Calculations on CH3C(CH2)CH3* → CH3C(CH2)CH2* + H* on Ru(0001) with r²SCAN+rVV10//rev-vdW-DF2 (remark: the same calculation in rev-vdW-DF2 missed its lab check) yield an E_TS − E_IS, with the adsorbed reactant as initial state of 0.57 eV and an apparent activation energy relative to the gas-phase reactant of -1.23 eV.
With rev-vdW-DF2, we obtain for the reaction Mo(CH2CHCH2)Cp(CO)2* → Mo(cyclo[CCHCHCHCH])(CH2CHCH2)(CO)2* + H* on Mo(110) precovered with 11.4 H per nm² (slab cell with a surface area of 1.75 nm²) (remark: this method missed its lab check on clean surfaces' barriers; an adsorbed state may be short-lived) an E_TS − E_IS, with the adsorbed reactant as initial state of 1.78 eV.
With optB88-vdW//rev-vdW-DF2, we obtain for CH4* → CH3* + H* on Rh(211) (remark: the same calculation in rev-vdW-DF2 missed its lab check) an E_TS − E_IS, with the adsorbed reactant as initial state of 0.52 eV and an apparent activation energy relative to the gas-phase reactant of 0.27 eV.
Calculations on CHNCH* → CHNC* + H* on Ir(111) with RPBE//rev-vdW-DF2 yield an E_TS − E_IS, with the adsorbed reactant as initial state of 0.69 eV.
Calculations on SiH2Br2* → SiHBr2* + H* on the Si-terminated (10-11) surface of hexagonal MoSi2 with r²SCAN+rVV10//rev-vdW-DF2 (remark: the same calculation in rev-vdW-DF2 missed its lab check; the saddle is mainly another motion than the bond's breaking; further bonds break past the saddle) yield an E_TS − E_IS, with the adsorbed reactant as initial state of 0.24 eV and an apparent activation energy relative to the gas-phase reactant of -0.25 eV.
With rev-vdW-DF2, we obtain for the elementary step *SiHBr2 → *SiHBr + *Br on the Si/Ti-terminated (131) facet of TiSi2 (C54 structure, a < b < c) (remark: this method missed its lab check) an E_TS − E_IS, with the adsorbed reactant as initial state of 0.04 eV.
With rev-vdW-DF2, we obtain for the loss of hydrogen from SiH2N(C(CH3)(NCH3))(CH3)* to form SiHN(C(CH3)(NCH3))(CH3)* and H* on the Si-terminated (111) facet of NiSi2 (remark: this method missed its lab check) an E_TS − E_IS, with the adsorbed reactant as initial state of 0.52 eV.
Calculations on CHCHCH2O* → CCHCH2O* + H* on Co(0001) with rev-vdW-DF2 (remark: this method missed its lab check) yield an E_TS − E_IS, with the adsorbed reactant as initial state of 0.26 eV.
Calculations on the reaction CH3Cl* → CH3* + Cl* on Ni/Si-terminated NiSi(111) with optB88-vdW//rev-vdW-DF2 (remark: the same calculation in rev-vdW-DF2 missed its lab check) yield an E_TS − E_IS, with the adsorbed reactant as initial state of 0.43 eV and an apparent activation energy relative to the gas-phase reactant of 0.01 eV.